DFT results

| crystal | space group | functional | result |
|---|---|---|---|
| Mg2Hf | #164 | r²SCAN | density 5.71 g/cm³; energy above competing phases 108 meV/atom; cohesive energy 3.16 eV/atom; states at Fermi level 0.48 per eV per atom |
| Ca12Gd5AlTa6O36 | P-1 | r²SCAN | density 6.31 g/cm³; energy above competing phases 35 meV/atom; cohesive energy 6.69 eV/atom |